First-principles data

compound, symmetry, method, result
Bi2AlTe2BrCl4, No. 15, r2SCAN+rVV10, 11 component of the elastic stiffness tensor in Voigt notation 44.1 GPa; 12 component of the elastic stiffness tensor in Voigt notation 9.1 GPa; 13 component of the elastic stiffness tensor in Voigt notation 12.8 GPa; 22 component of the elastic stiffness tensor in Voigt notation 46.2 GPa; 23 component of the elastic stiffness tensor in Voigt notation 21.2 GPa; 33 component of the elastic stiffness tensor in Voigt notation 29.0 GPa
lithium manganese(II) phosphate, No. 63, r2SCAN+U, 11 component of the elastic stiffness tensor in Voigt notation 217 GPa; 12 component of the elastic stiffness tensor in Voigt notation 65.2 GPa; 13 component of the elastic stiffness tensor in Voigt notation 73.6 GPa; 22 component of the elastic stiffness tensor in Voigt notation 216 GPa; 23 component of the elastic stiffness tensor in Voigt notation 73.3 GPa; 33 component of the elastic stiffness tensor in Voigt notation 171 GPa
BaAl2Se2S2, No. 66, r2SCAN+rVV10, 44 component of the elastic stiffness tensor in Voigt notation 17.4 GPa; 55 component of the elastic stiffness tensor in Voigt notation 21.0 GPa; 66 component of the elastic stiffness tensor in Voigt notation 22.0 GPa
C5H6AgNO3, No. 14, r2SCAN+rVV10, 11 component of the elastic stiffness tensor in Voigt notation 30.2 GPa; 12 component of the elastic stiffness tensor in Voigt notation 15.5 GPa; 13 component of the elastic stiffness tensor in Voigt notation 23.6 GPa; 22 component of the elastic stiffness tensor in Voigt notation 18.2 GPa; 23 component of the elastic stiffness tensor in Voigt notation 11.2 GPa; 33 component of the elastic stiffness tensor in Voigt notation 40.0 GPa
EuPd3S4, No. 223, DFT-r2SCAN, 11 component of the elastic stiffness tensor in Voigt notation 166 GPa; 12 component of the elastic stiffness tensor in Voigt notation 76.1 GPa; 44 component of the elastic stiffness tensor in Voigt notation 33.3 GPa
indium titanate, No. 62, DFT-r2SCAN, 44 component of the elastic stiffness tensor in Voigt notation 82.5 GPa; 55 component of the elastic stiffness tensor in Voigt notation 80.8 GPa; 66 component of the elastic stiffness tensor in Voigt notation 89.3 GPa
Pt2AuZn, No. 166, DFT-r2SCAN, 11 component of the elastic stiffness tensor in Voigt notation 294 GPa; 12 component of the elastic stiffness tensor in Voigt notation 148 GPa; 13 component of the elastic stiffness tensor in Voigt notation 154 GPa; 33 component of the elastic stiffness tensor in Voigt notation 254 GPa; 44 component of the elastic stiffness tensor in Voigt notation 29.8 GPa; 14 component of the elastic stiffness tensor in Voigt notation 11.9 GPa
Sr2Cu3InSn4, No. 115, DFT-r2SCAN, 11 component of the elastic stiffness tensor in Voigt notation 90.7 GPa; 12 component of the elastic stiffness tensor in Voigt notation 36.1 GPa; 13 component of the elastic stiffness tensor in Voigt notation 48.0 GPa; 33 component of the elastic stiffness tensor in Voigt notation 102 GPa; 44 component of the elastic stiffness tensor in Voigt notation 24.5 GPa; 66 component of the elastic stiffness tensor in Voigt notation 32.1 GPa
CaY2ScBi4, P2/m, r2SCAN+rVV10, 11 component of the elastic stiffness tensor in Voigt notation 84.8 GPa; 12 component of the elastic stiffness tensor in Voigt notation 32.7 GPa; 13 component of the elastic stiffness tensor in Voigt notation 44.3 GPa; 22 component of the elastic stiffness tensor in Voigt notation 84.1 GPa; 23 component of the elastic stiffness tensor in Voigt notation 45.8 GPa; 33 component of the elastic stiffness tensor in Voigt notation 72.9 GPa
La5Ni4, No. 12, DFT-r2SCAN, 44 component of the elastic stiffness tensor in Voigt notation 11.3 GPa; 55 component of the elastic stiffness tensor in Voigt notation 19.1 GPa; 66 component of the elastic stiffness tensor in Voigt notation 14.3 GPa; 15 component of the elastic stiffness tensor in Voigt notation -0.1 GPa; 25 component of the elastic stiffness tensor in Voigt notation -0.3 GPa; 35 component of the elastic stiffness tensor in Voigt notation -3.8 GPa
V3AsO9, No. 9, DFT-r2SCAN, 44 component of the elastic stiffness tensor in Voigt notation 5.0 GPa; 55 component of the elastic stiffness tensor in Voigt notation 9.9 GPa; 66 component of the elastic stiffness tensor in Voigt notation 9.9 GPa; 15 component of the elastic stiffness tensor in Voigt notation 0.8 GPa; 25 component of the elastic stiffness tensor in Voigt notation 3.7 GPa; 35 component of the elastic stiffness tensor in Voigt notation -0.8 GPa
SrSn3S4, No. 6, r2SCAN+rVV10, 46 component of the elastic stiffness tensor in Voigt notation 0.4 GPa
Li6Ho(BO3)3, No. 14, DFT-r2SCAN, 11 component of the elastic stiffness tensor in Voigt notation 160 GPa; 12 component of the elastic stiffness tensor in Voigt notation 60.6 GPa; 13 component of the elastic stiffness tensor in Voigt notation 49.1 GPa; 22 component of the elastic stiffness tensor in Voigt notation 151 GPa; 23 component of the elastic stiffness tensor in Voigt notation 56.8 GPa; 33 component of the elastic stiffness tensor in Voigt notation 135 GPa
CaPdScO4, No. 15, DFT-r2SCAN, 46 component of the elastic stiffness tensor in Voigt notation -8.4 GPa
praseodymium(III) phosphate, No. 14, DFT-r2SCAN, 44 component of the elastic stiffness tensor in Voigt notation 54.5 GPa; 55 component of the elastic stiffness tensor in Voigt notation 49.6 GPa; 66 component of the elastic stiffness tensor in Voigt notation 52.5 GPa; 15 component of the elastic stiffness tensor in Voigt notation -1.3 GPa; 25 component of the elastic stiffness tensor in Voigt notation -18.6 GPa; 35 component of the elastic stiffness tensor in Voigt notation -16.4 GPa
Magnéli phase Ti6O11, -, r2SCAN+U, 24 component of the elastic stiffness tensor in Voigt notation 15.8 GPa; 25 component of the elastic stiffness tensor in Voigt notation 0.3 GPa; 26 component of the elastic stiffness tensor in Voigt notation -3.3 GPa; 34 component of the elastic stiffness tensor in Voigt notation 0.2 GPa; 35 component of the elastic stiffness tensor in Voigt notation -3.8 GPa; 36 component of the elastic stiffness tensor in Voigt notation -16.8 GPa
Ca2Cu3Ga4Al, P-4m2, DFT-r2SCAN, 11 component of the elastic stiffness tensor in Voigt notation 131 GPa; 12 component of the elastic stiffness tensor in Voigt notation 30.8 GPa; 13 component of the elastic stiffness tensor in Voigt notation 64.6 GPa; 33 component of the elastic stiffness tensor in Voigt notation 122 GPa; 44 component of the elastic stiffness tensor in Voigt notation 41.4 GPa; 66 component of the elastic stiffness tensor in Voigt notation 33.4 GPa
Ag4GaAl3, No. 12, DFT-r2SCAN, 46 component of the elastic stiffness tensor in Voigt notation -9.2 GPa
YZn2Al, No. 63, DFT-r2SCAN, 11 component of the elastic stiffness tensor in Voigt notation 166 GPa; 12 component of the elastic stiffness tensor in Voigt notation 36.9 GPa; 13 component of the elastic stiffness tensor in Voigt notation 61.9 GPa; 22 component of the elastic stiffness tensor in Voigt notation 180 GPa; 23 component of the elastic stiffness tensor in Voigt notation 30.0 GPa; 33 component of the elastic stiffness tensor in Voigt notation 146 GPa
copper(II) niobate, No. 2, DFT-r2SCAN, 45 component of the elastic stiffness tensor in Voigt notation 12.1 GPa; 46 component of the elastic stiffness tensor in Voigt notation -4.3 GPa; 56 component of the elastic stiffness tensor in Voigt notation -12.2 GPa
SrAuIn2Ge, No. 107, DFT-r2SCAN, 11 component of the elastic stiffness tensor in Voigt notation 80.3 GPa; 12 component of the elastic stiffness tensor in Voigt notation 51.3 GPa; 13 component of the elastic stiffness tensor in Voigt notation 42.4 GPa; 33 component of the elastic stiffness tensor in Voigt notation 111 GPa; 44 component of the elastic stiffness tensor in Voigt notation 27.4 GPa; 66 component of the elastic stiffness tensor in Voigt notation 29.7 GPa
SrVF6, No. 2, r2SCAN+U, 24 component of the elastic stiffness tensor in Voigt notation 2.0 GPa; 25 component of the elastic stiffness tensor in Voigt notation 8.3 GPa; 26 component of the elastic stiffness tensor in Voigt notation 0.7 GPa; 34 component of the elastic stiffness tensor in Voigt notation 5.6 GPa; 35 component of the elastic stiffness tensor in Voigt notation 3.8 GPa; 36 component of the elastic stiffness tensor in Voigt notation 4.2 GPa
Ni6RuCu, No. 123, DFT-r2SCAN, 11 component of the elastic stiffness tensor in Voigt notation 285 GPa; 12 component of the elastic stiffness tensor in Voigt notation 164 GPa; 13 component of the elastic stiffness tensor in Voigt notation 182 GPa; 33 component of the elastic stiffness tensor in Voigt notation 278 GPa; 44 component of the elastic stiffness tensor in Voigt notation 138 GPa; 66 component of the elastic stiffness tensor in Voigt notation 124 GPa
Zr5Si2Te2, No. 64, DFT-r2SCAN, 11 component of the elastic stiffness tensor in Voigt notation 158 GPa; 12 component of the elastic stiffness tensor in Voigt notation 70.3 GPa; 13 component of the elastic stiffness tensor in Voigt notation 64.7 GPa; 22 component of the elastic stiffness tensor in Voigt notation 225 GPa; 23 component of the elastic stiffness tensor in Voigt notation 55.9 GPa; 33 component of the elastic stiffness tensor in Voigt notation 222 GPa